Simulation summary

| crystal | symmetry | theory | electronic contribution to the dielectric constant from r2SCAN |
|---|---|---|---|
| rhombohedral ordered Mg₀.₅Hg₀.₅O | No. 166 | r²SCAN | 4.84 |